DFT results

Q: What does PBE+D3(BJ) give for a sheet of SnGeBi4Te8 (Cm) (1 layer) (remark: doubtful)?
A: The EA is 4.83 eV.

Task: estimate the PBE result for a neutral B-on-Ni antisite (B_Ni) in BLaNNi (P4/nmm) (32-atom cell).
Answer: average outward displacement of the defect's nearest neighbors -0.169 angstrom and maximum host-atom displacement 0.172 angstrom

Q: What does RPBE give for ZrTiN (Pmn21)?
A: The N(E) within ~0.2 eV of E_F is 0.506 states/eV per atom.

Q: What does revPBE give for the zincblende BP (110) surface (8.0 Å film) (remark: doubtful: it includes the strain energy of another functional's geometry)?
A: The surface energy γ is 1.84 J/m2.